Relaxed structures from a DFT study of Au on Si's site near the interface of pseudomorphic Si0.75Ge0.25 on Si(001)

They can include metastable forms and reference structures, such as a clean host or a free molecule. Learned potentials proposed many of the starting structures, and made any amorphous part.

A periodic cell (AuGe30Si209, charge +3), relaxed in r2SCAN:
240
Lattice="12.174 0 0 0 12.174 0 0 0 32.9198" pbc="T T T"
Si 7.914 0.594 0.68
Si 11.564 1.849 0.684
Si 3.04 3.028 0.706
Si 6.681 4.281 0.685
Ge 10.345 5.468 0.707
Si 1.831 6.679 0.703
Si 5.47 7.92 0.701
Ge 9.123 9.128 0.705
Ge 0.63 10.303 0.682
Si 4.27 11.56 0.708
Ge 0.01 0.022 2.076
Si 3.657 1.211 2.073
Ge 7.306 2.44 2.076
Si 10.966 3.629 2.099
Si 2.405 4.847 2.056
Si 6.102 6.105 2.051
Si 9.748 7.306 2.11
Si 1.227 8.477 2.098
Si 4.853 9.735 2.078
Si 8.468 10.975 2.077
Ge 4.251 5.488 3.432
Si 7.914 6.702 3.429
Si 6.67 10.345 3.449
Si 1.863 0.599 3.454
Si 5.471 1.79 3.451
Si 9.164 3.018 3.465
Si 0.605 4.266 3.451
Si 11.582 7.885 3.464
Si 3.04 9.126 3.455
Ge 10.308 11.559 3.479
Ge 8.529 4.87 4.841
Si 0.003 6.07 4.844
Si 3.608 7.313 4.832
Si 7.291 8.512 4.78
Si 10.966 9.703 4.812
Si 2.459 10.964 4.812
Si 6.086 12.169 4.829
Si 9.719 1.232 4.881
Ge 1.208 2.423 4.854
Ge 4.867 3.618 4.868
Si 7.891 0.627 6.21
Si 6.711 4.239 6.249
Si 10.382 5.454 6.237
Si 1.82 6.674 6.214
Ge 5.481 7.874 6.192
Ge 9.132 9.076 6.19
Ge 0.612 10.355 6.206
Si 4.258 11.603 6.184
Si 11.539 1.808 6.253
Si 3.029 3.034 6.269
Si 12.161 0.009 7.629
Si 3.65 1.208 7.604
Si 7.307 2.426 7.607
Si 10.956 3.637 7.615
Si 2.424 4.866 7.605
Si 6.081 6.044 7.607
Si 9.719 7.243 7.597
Si 1.2 8.493 7.568
Ge 4.878 9.779 7.583
Ge 8.538 10.967 7.609
Si 1.83 0.598 8.966
Si 5.48 1.829 8.954
Si 9.135 3.011 8.98
Si 0.61 4.253 8.981
Si 4.26 5.433 8.963
Si 7.905 6.641 8.961
Ge 11.546 7.915 8.987
Ge 3 9.149 8.977
Si 6.703 10.353 8.989
Si 10.374 11.563 9.026
Si 1.23 2.422 10.317
Si 4.868 3.626 10.339
Si 8.505 4.835 10.326
Ge 6.112 0.019 10.375
Si 9.727 1.207 10.369
Si 0.006 6.065 10.352
Ge 3.649 7.267 10.364
Ge 7.324 8.5 10.355
Si 10.949 9.747 10.412
Si 2.372 10.974 10.376
Ge 11.599 1.786 11.742
Si 3.045 3.002 11.693
Si 6.69 4.233 11.708
Ge 10.32 5.504 11.734
Si 1.801 6.676 11.749
Si 7.946 0.627 11.787
Si 5.473 7.888 11.758
Si 9.124 9.155 11.783
Si 0.608 10.323 11.777
Ge 4.221 11.571 11.764
Si 2.464 4.83 13.012
Si 3.611 1.242 13.148
Si 7.335 2.469 13.124
Si 6.089 6.054 13.053
Si 9.666 7.324 13.135
Si 1.23 8.493 13.13
Ge 10.993 3.664 13.165
Ge 4.873 9.703 13.186
Si 8.523 10.974 13.154
Si 0.012 12.124 13.162
Si 1.839 0.551 14.516
Ge 5.465 1.901 14.521
Si 9.117 3.087 14.538
Si 0.723 4.268 14.518
Au 4.23 5.497 14.526
Si 7.84 6.698 14.532
Ge 11.533 7.931 14.516
Si 6.719 10.383 14.547
Si 10.353 11.556 14.518
Si 3.034 9.041 14.558
Si 6.077 0.015 15.929
Ge 9.725 1.229 15.905
Ge 1.246 2.407 15.913
Si 8.511 4.898 15.903
Ge 0.038 6.071 15.924
Si 7.297 8.545 15.906
Si 10.942 9.77 15.922
Si 2.441 10.912 15.909
Si 4.875 3.703 16.026
Si 3.684 7.3 16.043
Si 7.885 0.614 17.302
Si 11.563 1.838 17.31
Si 3.053 3.059 17.337
Si 6.725 4.303 17.321
Si 10.334 5.475 17.289
Si 5.515 7.953 17.329
Si 9.127 9.137 17.277
Si 0.607 10.355 17.276
Si 4.254 11.566 17.271
Si 1.846 6.708 17.354
Si 0.002 0.008 18.65
Si 9.741 7.315 18.643
Si 8.515 10.96 18.65
Si 3.665 1.208 18.667
Si 7.306 2.441 18.666
Si 10.951 3.664 18.658
Si 2.437 4.879 18.699
Si 6.099 6.116 18.685
Si 1.209 8.557 18.675
Si 4.873 9.776 18.678
Si 1.824 0.619 20.015
Si 5.483 1.84 20.024
Si 9.135 3.054 20.025
Si 0.597 4.272 20.032
Si 4.272 5.494 20.037
Si 7.933 6.716 20.031
Si 11.559 7.925 20.018
Si 3.047 9.149 20.023
Si 6.706 10.368 20.03
Si 10.348 11.573 20.006
Si 6.092 0.018 21.389
Si 9.74 1.222 21.376
Si 1.213 2.444 21.381
Si 4.872 3.664 21.388
Si 8.525 4.881 21.384
Si 12.168 6.105 21.384
Si 3.652 7.324 21.387
Si 7.307 8.539 21.387
Si 10.949 9.755 21.378
Si 2.435 10.974 21.385
Si 7.922 0.62 22.744
Si 11.565 1.834 22.74
Si 3.042 3.055 22.739
Si 6.701 4.272 22.743
Si 10.35 5.49 22.745
Si 1.825 6.71 22.739
Si 5.482 7.927 22.742
Si 9.133 9.146 22.746
Si 0.606 10.36 22.736
Si 4.265 11.58 22.741
Si 12.169 0.011 24.101
Si 3.649 1.232 24.1
Si 7.306 2.447 24.102
Si 10.955 3.662 24.1
Si 2.431 4.884 24.097
Si 6.086 6.099 24.1
Si 9.736 7.317 24.101
Si 1.213 8.537 24.099
Si 4.869 9.754 24.1
Si 8.52 10.971 24.107
Si 1.826 0.619 25.457
Si 5.48 1.834 25.456
Si 9.134 3.05 25.46
Si 0.61 4.27 25.457
Si 4.261 5.487 25.454
Si 7.914 6.704 25.459
Si 11.565 7.923 25.459
Si 3.044 9.142 25.455
Si 6.695 10.357 25.461
Si 10.349 11.575 25.464
Si 6.081 0.01 26.818
Si 9.736 1.229 26.823
Si 1.215 2.447 26.818
Si 4.866 3.662 26.813
Si 8.517 4.877 26.817
Si 12.17 6.097 26.817
Si 3.648 7.315 26.811
Si 7.302 8.531 26.817
Si 10.953 9.749 26.82
Si 2.432 10.968 26.815
Si 7.909 0.614 28.176
Si 11.568 1.835 28.178
Si 3.047 3.05 28.173
Si 6.693 4.263 28.174
Si 10.347 5.479 28.174
Si 1.828 6.702 28.171
Si 5.479 7.914 28.168
Si 9.13 9.136 28.176
Si 0.612 10.354 28.173
Si 4.258 11.572 28.177
Si 0.002 0.008 29.532
Si 3.648 1.227 29.536
Si 7.295 2.439 29.536
Si 10.953 3.66 29.541
Si 2.434 4.879 29.529
Si 6.075 6.09 29.53
Si 9.73 7.307 29.529
Si 1.218 8.53 29.531
Si 4.868 9.741 29.525
Si 8.517 10.965 29.535
Si 1.829 0.61 30.893
Si 5.474 1.828 30.901
Si 9.125 3.04 30.891
Si 0.617 4.264 30.89
Si 4.257 5.479 30.897
Si 7.904 6.695 30.883
Si 11.565 7.906 30.877
Si 3.054 9.124 30.888
Si 6.691 10.349 30.887
Si 10.351 11.573 30.884
Si 8.492 4.868 32.237
Si 0.016 6.097 32.243
Si 7.271 8.516 32.239
Si 10.95 9.737 32.218
Si 2.47 10.961 32.236
Si 9.739 1.22 32.256
Si 1.218 2.44 32.253
Si 4.854 3.655 32.262
Si 3.646 7.304 32.263
Si 6.082 12.173 32.255

A periodic cell (AuGe30Si209, charge +1), relaxed in HSE06:
240
Lattice="12.174 0 0 0 12.174 0 0 0 32.9198" pbc="T T T"
Si 7.914 0.599 0.676
Si 11.564 1.855 0.682
Si 3.038 3.031 0.703
Si 6.679 4.288 0.681
Ge 10.343 5.474 0.705
Si 1.83 6.682 0.701
Si 5.468 7.926 0.698
Ge 9.12 9.134 0.704
Ge 0.631 10.306 0.68
Si 4.27 11.564 0.706
Si 6.106 6.11 2.045
Ge 0.015 0.025 2.072
Si 3.662 1.214 2.068
Ge 7.312 2.444 2.071
Si 10.971 3.632 2.094
Si 2.407 4.848 2.051
Si 9.751 7.308 2.108
Si 1.231 8.476 2.098
Si 4.855 9.738 2.076
Si 8.469 10.979 2.073
Si 1.867 0.608 3.45
Si 5.472 1.796 3.448
Si 0.604 4.273 3.447
Ge 4.249 5.495 3.428
Si 7.911 6.711 3.423
Si 6.668 10.353 3.445
Si 9.167 3.029 3.462
Si 11.58 7.89 3.461
Si 3.038 9.133 3.453
Ge 10.306 11.568 3.477
Si 6.093 0.002 4.822
Ge 8.534 4.878 4.836
Si 0.005 6.076 4.84
Si 3.609 7.319 4.828
Si 7.293 8.518 4.771
Si 10.97 9.708 4.805
Si 2.465 10.972 4.805
Si 9.726 1.243 4.874
Ge 1.213 2.429 4.852
Ge 4.871 3.623 4.865
Si 7.896 0.641 6.199
Si 6.713 4.247 6.248
Si 10.385 5.462 6.232
Si 1.819 6.683 6.209
Ge 5.481 7.884 6.188
Ge 9.132 9.085 6.181
Ge 0.612 10.367 6.197
Si 4.262 11.616 6.173
Si 11.54 1.815 6.251
Si 3.03 3.044 6.27
Si 12.166 0.017 7.628
Si 3.654 1.214 7.597
Si 7.313 2.431 7.598
Si 10.962 3.642 7.608
Si 2.426 4.875 7.601
Si 6.085 6.049 7.603
Si 9.722 7.25 7.588
Si 1.201 8.503 7.559
Ge 4.886 9.794 7.574
Ge 8.551 10.983 7.597
Si 5.484 1.832 8.944
Si 7.911 6.646 8.949
Si 1.832 0.609 8.961
Si 9.142 3.014 8.969
Si 0.61 4.262 8.975
Si 4.262 5.441 8.958
Ge 11.543 7.928 8.977
Ge 2.999 9.166 8.965
Si 6.714 10.372 8.974
Si 10.378 11.573 9.029
Si 1.238 2.432 10.31
Si 4.875 3.625 10.323
Si 8.515 4.835 10.308
Si 0.006 6.077 10.341
Ge 3.653 7.284 10.348
Ge 7.335 8.518 10.331
Ge 6.118 0.026 10.376
Si 9.732 1.216 10.373
Si 10.954 9.755 10.418
Si 2.375 10.987 10.374
Ge 11.608 1.791 11.745
Si 3.052 3.008 11.681
Si 6.707 4.231 11.677
Ge 10.322 5.509 11.73
Si 1.798 6.69 11.726
Si 5.491 7.908 11.725
Si 7.946 0.64 11.796
Si 9.123 9.162 11.781
Si 0.615 10.326 11.778
Ge 4.222 11.576 11.771
Si 2.494 4.857 12.978
Si 6.061 6.051 12.987
Si 7.338 2.489 13.128
Si 9.641 7.321 13.136
Si 1.23 8.489 13.13
Si 3.615 1.255 13.152
Ge 11.02 3.677 13.172
Ge 4.873 9.693 13.19
Si 8.521 10.978 13.158
Si 0.019 12.123 13.168
Si 1.848 0.537 14.524
Ge 5.452 1.951 14.535
Si 9.126 3.098 14.542
Si 0.77 4.277 14.522
Au 4.265 5.487 14.528
Si 7.799 6.686 14.523
Ge 11.522 7.924 14.514
Si 10.353 11.555 14.521
Si 3.041 8.991 14.568
Si 6.71 10.394 14.556
Si 6.065 0.037 15.934
Ge 9.722 1.23 15.912
Ge 1.259 2.401 15.923
Si 8.494 4.9 15.909
Ge 0.039 6.064 15.932
Si 7.282 8.539 15.906
Si 10.937 9.765 15.927
Si 2.448 10.882 15.911
Si 4.852 3.732 16.102
Si 3.669 7.246 16.092
Si 7.878 0.611 17.31
Si 11.564 1.836 17.316
Si 10.324 5.468 17.291
Si 5.51 7.94 17.346
Si 9.117 9.126 17.278
Si 0.604 10.345 17.282
Si 4.249 11.557 17.281
Si 3.043 3.037 17.386
Si 6.731 4.292 17.355
Si 1.824 6.698 17.395
Si 9.74 7.308 18.648
Si 3.657 1.185 18.692
Si 7.309 2.43 18.689
Si 10.944 3.656 18.667
Si 2.424 4.864 18.729
Si 6.104 6.109 18.706
Si 1.202 8.552 18.695
Si 4.871 9.766 18.686
Si 8.508 10.95 18.652
Si 0.002 12.172 18.654
Si 1.815 0.601 20.035
Si 5.479 1.823 20.04
Si 9.134 3.04 20.041
Si 7.935 6.709 20.045
Si 11.549 7.919 20.032
Si 3.042 9.144 20.036
Si 6.701 10.359 20.04
Si 10.342 11.562 20.007
Si 0.582 4.261 20.051
Si 4.269 5.485 20.051
Si 6.094 0.005 21.401
Si 9.743 1.207 21.386
Si 1.208 2.43 21.393
Si 4.871 3.651 21.397
Si 8.527 4.871 21.394
Si 12.162 6.096 21.396
Si 3.65 7.315 21.395
Si 7.307 8.531 21.397
Si 10.943 9.747 21.387
Si 2.431 10.96 21.401
Si 3.037 3.046 22.745
Si 6.699 4.262 22.75
Si 1.821 6.701 22.747
Si 5.479 7.918 22.749
Si 0.599 10.348 22.747
Si 7.92 0.61 22.753
Si 11.562 1.819 22.751
Si 10.345 5.481 22.757
Si 9.128 9.14 22.756
Si 4.261 11.571 22.75
Si 3.65 1.222 24.105
Si 7.309 2.437 24.107
Si 10.956 3.65 24.107
Si 2.431 4.873 24.102
Si 6.086 6.089 24.104
Si 9.735 7.308 24.109
Si 1.211 8.524 24.106
Si 4.869 9.743 24.106
Si 8.521 10.961 24.116
Si 12.171 12.172 24.11
Si 1.825 0.612 25.462
Si 5.478 1.828 25.459
Si 9.131 3.043 25.466
Si 0.608 4.263 25.462
Si 4.258 5.479 25.457
Si 7.911 6.697 25.464
Si 11.562 7.914 25.465
Si 3.04 9.135 25.458
Si 6.692 10.35 25.466
Si 10.348 11.568 25.471
Si 6.083 0.002 26.82
Si 9.739 1.22 26.827
Si 1.218 2.438 26.82
Si 4.869 3.653 26.814
Si 8.518 4.869 26.82
Si 12.171 6.087 26.821
Si 3.649 7.306 26.812
Si 7.304 8.522 26.819
Si 10.956 9.74 26.824
Si 2.435 10.96 26.818
Si 7.908 0.609 28.177
Si 11.567 1.832 28.18
Si 3.046 3.046 28.174
Si 6.691 4.258 28.175
Si 10.344 5.475 28.176
Si 1.827 6.699 28.172
Si 5.476 7.91 28.169
Si 9.129 9.132 28.178
Si 0.611 10.35 28.175
Si 4.258 11.568 28.178
Si 0.005 0.003 29.531
Si 3.652 1.222 29.535
Si 7.297 2.432 29.535
Si 10.956 3.655 29.542
Si 2.437 4.874 29.529
Si 6.077 6.084 29.529
Si 9.732 7.301 29.529
Si 1.222 8.525 29.531
Si 4.871 9.735 29.524
Si 8.52 10.96 29.535
Si 1.828 0.61 30.892
Si 5.473 1.828 30.901
Si 9.123 3.039 30.89
Si 0.617 4.266 30.889
Si 4.255 5.48 30.897
Si 7.901 6.696 30.881
Si 11.564 7.908 30.875
Si 3.054 9.124 30.887
Si 6.69 10.349 30.886
Si 10.351 11.574 30.883
Si 1.221 2.439 32.249
Si 8.493 4.866 32.232
Si 0.02 6.098 32.24
Si 7.273 8.514 32.236
Si 10.953 9.735 32.213
Si 2.475 10.96 32.233
Si 9.742 1.218 32.253
Si 4.856 3.654 32.259
Si 3.649 7.304 32.262
Si 6.086 12.17 32.252

A periodic cell (AuGe30Si209, net moment 1 μB), relaxed in HSE06:
240
Lattice="12.174 0 0 0 12.174 0 0 0 32.9198" pbc="T T T"
Si 7.915 0.599 0.678
Si 11.564 1.855 0.685
Si 3.038 3.031 0.705
Si 6.679 4.288 0.683
Ge 10.344 5.473 0.709
Si 1.83 6.682 0.703
Si 5.468 7.925 0.7
Ge 9.12 9.133 0.707
Ge 0.631 10.306 0.683
Si 4.271 11.564 0.706
Si 6.106 6.109 2.047
Ge 0.015 0.025 2.076
Si 3.664 1.214 2.069
Ge 7.312 2.443 2.074
Si 10.971 3.632 2.099
Si 2.407 4.848 2.054
Si 9.751 7.308 2.113
Si 1.231 8.476 2.101
Si 4.854 9.738 2.077
Si 8.469 10.978 2.077
Ge 4.249 5.495 3.432
Si 7.911 6.71 3.428
Si 6.666 10.353 3.447
Si 1.87 0.607 3.452
Si 5.472 1.795 3.452
Si 9.167 3.027 3.468
Si 0.605 4.273 3.452
Si 11.581 7.891 3.467
Si 3.039 9.133 3.456
Ge 10.306 11.567 3.483
Si 6.091 0.001 4.826
Ge 8.534 4.876 4.843
Si 0.006 6.076 4.846
Si 3.61 7.318 4.833
Si 7.29 8.518 4.774
Si 10.972 9.708 4.813
Si 2.467 10.972 4.81
Si 9.724 1.241 4.882
Ge 1.217 2.428 4.854
Ge 4.871 3.622 4.87
Si 7.892 0.637 6.208
Si 10.386 5.462 6.239
Si 1.821 6.682 6.216
Ge 5.48 7.883 6.195
Ge 9.128 9.085 6.183
Ge 0.617 10.367 6.207
Si 4.262 11.615 6.181
Si 11.544 1.813 6.253
Si 3.031 3.044 6.276
Si 6.712 4.246 6.255
Si -0.001 0.02 7.637
Si 3.656 1.214 7.605
Si 7.311 2.429 7.607
Si 10.972 3.639 7.609
Si 2.429 4.875 7.61
Si 6.083 6.048 7.612
Si 9.713 7.252 7.591
Si 1.205 8.502 7.569
Ge 4.885 9.792 7.584
Ge 8.544 10.978 7.608
Si 1.835 0.619 8.977
Si 5.481 1.832 8.958
Si 9.152 3.008 8.964
Si 0.612 4.263 8.984
Si 4.263 5.44 8.97
Si 7.909 6.644 8.958
Ge 11.535 7.931 8.974
Ge 3.004 9.16 8.981
Si 6.712 10.358 8.991
Si 10.379 11.572 9.03
Si 1.255 2.446 10.335
Si 4.875 3.626 10.341
Si 8.526 4.824 10.3
Si 12.169 6.085 10.338
Ge 6.116 0.02 10.384
Si 9.738 1.213 10.373
Ge 3.654 7.278 10.371
Ge 7.315 8.5 10.359
Si 10.95 9.756 10.418
Si 2.378 10.99 10.381
Ge 11.607 1.801 11.748
Si 3.055 3.055 11.723
Si 6.735 4.21 11.666
Ge 10.32 5.507 11.729
Si 1.772 6.707 11.72
Si 7.954 0.625 11.795
Si 5.49 7.853 11.772
Si 9.124 9.152 11.783
Si 0.608 10.338 11.778
Ge 4.222 11.573 11.787
Si 2.48 4.926 13.013
Si 6.08 5.969 13.023
Si 7.342 2.465 13.125
Si 9.651 7.317 13.143
Si 1.227 8.51 13.129
Si 3.622 1.267 13.158
Ge 11.009 3.68 13.181
Ge 4.866 9.673 13.2
Si 8.523 10.965 13.16
Si 0.018 12.135 13.17
Si 1.843 0.568 14.525
Ge 5.476 1.912 14.548
Si 9.12 3.088 14.539
Si 0.749 4.301 14.512
Au 4.265 5.503 14.54
Si 7.819 6.662 14.514
Ge 11.527 7.933 14.512
Si 10.353 11.555 14.52
Si 3.015 9.028 14.585
Si 6.715 10.363 14.557
Si 6.077 0.005 15.926
Ge 9.728 1.228 15.912
Ge 1.268 2.435 15.916
Si 8.505 4.889 15.914
Ge 0.031 6.077 15.938
Si 7.272 8.505 15.9
Si 10.931 9.766 15.927
Si 2.435 10.915 15.904
Si 4.926 3.736 16.047
Si 3.593 7.251 16.053
Si 7.882 0.6 17.308
Si 11.575 1.846 17.309
Si 3.089 3.069 17.339
Si 10.325 5.468 17.293
Si 5.465 7.917 17.306
Si 9.105 9.116 17.271
Si 0.597 10.358 17.28
Si 4.249 11.558 17.277
Si 6.752 4.269 17.361
Si 1.8 6.726 17.407
Si 9.734 7.307 18.648
Si 8.508 10.942 18.649
Si 0.001 0.008 18.651
Si 3.661 1.207 18.665
Si 7.325 2.42 18.693
Si 10.949 3.658 18.666
Si 2.432 4.872 18.703
Si 6.096 6.104 18.68
Si 1.182 8.565 18.703
Si 4.867 9.75 18.664
Si 1.825 0.61 20.02
Si 5.481 1.824 20.03
Si 9.144 3.035 20.044
Si 0.596 4.263 20.037
Si 4.268 5.486 20.038
Si 7.92 6.708 20.03
Si 11.537 7.927 20.038
Si 3.039 9.146 20.028
Si 6.691 10.354 20.026
Si 10.342 11.563 20.004
Si 6.091 0.003 21.391
Si 9.747 1.205 21.388
Si 1.212 2.432 21.384
Si 4.871 3.653 21.387
Si 8.523 4.873 21.383
Si 12.165 6.096 21.385
Si 3.649 7.315 21.385
Si 7.303 8.531 21.388
Si 10.937 9.752 21.39
Si 2.434 10.966 21.39
Si 7.917 0.609 22.746
Si 11.568 1.819 22.747
Si 3.04 3.047 22.739
Si 6.698 4.263 22.742
Si 10.345 5.481 22.745
Si 1.822 6.702 22.74
Si 5.476 7.919 22.742
Si 0.602 10.352 22.74
Si 4.261 11.572 22.745
Si 9.12 9.142 22.753
Si 3.651 1.224 24.101
Si 7.307 2.437 24.101
Si 10.956 3.652 24.099
Si 2.431 4.873 24.096
Si 6.085 6.09 24.098
Si 9.735 7.309 24.101
Si 1.212 8.526 24.099
Si 4.868 9.744 24.101
Si 8.517 10.963 24.113
Si 0 12.172 24.108
Si 1.827 0.612 25.46
Si 5.478 1.829 25.456
Si 9.131 3.044 25.459
Si 0.607 4.264 25.456
Si 4.258 5.48 25.453
Si 7.911 6.697 25.458
Si 11.562 7.916 25.459
Si 3.04 9.135 25.455
Si 6.69 10.351 25.464
Si 10.347 11.568 25.466
Si 6.081 0.003 26.818
Si 9.739 1.221 26.823
Si 1.217 2.44 26.817
Si 4.868 3.654 26.812
Si 8.518 4.869 26.816
Si 12.171 6.088 26.816
Si 3.649 7.307 26.809
Si 7.304 8.522 26.816
Si 10.956 9.74 26.82
Si 2.435 10.96 26.816
Si 7.908 0.61 28.175
Si 11.567 1.832 28.178
Si 3.045 3.047 28.172
Si 6.691 4.259 28.173
Si 10.344 5.475 28.173
Si 1.826 6.699 28.169
Si 5.476 7.91 28.166
Si 9.129 9.132 28.175
Si 0.611 10.35 28.172
Si 4.257 11.568 28.177
Si 0.005 0.003 29.529
Si 3.651 1.223 29.535
Si 7.297 2.433 29.534
Si 10.956 3.655 29.54
Si 2.437 4.875 29.528
Si 6.077 6.084 29.528
Si 9.733 7.301 29.527
Si 1.221 8.525 29.529
Si 4.872 9.735 29.523
Si 8.52 10.96 29.533
Si 1.827 0.611 30.892
Si 5.473 1.828 30.9
Si 9.123 3.04 30.89
Si 0.617 4.266 30.889
Si 4.255 5.48 30.896
Si 7.901 6.696 30.881
Si 11.564 7.907 30.875
Si 3.054 9.124 30.886
Si 6.691 10.348 30.886
Si 10.351 11.574 30.883
Si 8.493 4.866 32.233
Si 0.02 6.098 32.241
Si 7.273 8.514 32.237
Si 10.953 9.734 32.214
Si 2.475 10.96 32.234
Si 9.743 1.219 32.254
Si 1.22 2.439 32.25
Si 4.856 3.654 32.26
Si 3.649 7.304 32.263
Si 6.086 12.17 32.252
